Computed values

[r2SCAN] rhombohedral RbYO2 (#166): incompressibility = 88 GPa
[r2SCAN] Ca3Au2In3 (P-62m): incompressibility = 50 GPa
[r2SCAN+rVV10] PbCu2HgTeSe3 (Cm): incompressibility = 56 GPa
[r2SCAN] Fe13Ni3 (Amm2): incompressibility = 182 GPa
[r2SCAN] SmFe6Ga6 (Immm): incompressibility = 119 GPa
[r2SCAN] chalcopyrite AgGaSe2 (I-42d): incompressibility = 58 GPa; vs experiment: bulk modulus = 65 GPa (chalcopyrite)
[r2SCAN] monoclinic Hf2ZrC2 (#12): incompressibility = 174 GPa
[r2SCAN+rVV10] tetragonal ordered Mg0.5Cd0.5SnAs2 (#82): incompressibility = 56 GPa
[r2SCAN] tetragonal Zr2SiAsTe2 (#115): incompressibility = 37 GPa
[r2SCAN] orthorhombic rubidium ferrate (#62): incompressibility = 29 GPa
[r2SCAN] tetragonal ZrPd6Zn (#123): incompressibility = 175 GPa
[PBEsol] cubic La3ZrO (#221): incompressibility = 69 GPa
[r2SCAN+rVV10] tetragonal Dy4HgSe2 (#139): incompressibility = 71 GPa
[r2SCAN] monoclinic NaCdSbS3 (#15): incompressibility = 23 GPa
[r2SCAN] triclinic LiSr3Pd (#2): incompressibility = 18 GPa
[PBEsol] monoclinic BaRh2Si9 (#15): incompressibility = 121 GPa
[r2SCAN] TiTaMo (C2/m): incompressibility = 190 GPa
[r2SCAN+rVV10] HgCdOSe (Pca21): incompressibility = 59 GPa
[r2SCAN] cubic CaGdPt4 (#216): incompressibility = 162 GPa
[r2SCAN] MoSi (P213): incompressibility = 224 GPa
[r2SCAN] Nd3Si6N11 (P4bm): incompressibility = 162 GPa
[r2SCAN] hexagonal ScRuSi: incompressibility = 170 GPa
[r2SCAN] triclinic Cd16ReSi15N32 (#1): incompressibility = 179 GPa
[PBEsol] orthorhombic Hf24VGe15 (#44): incompressibility = 142 GPa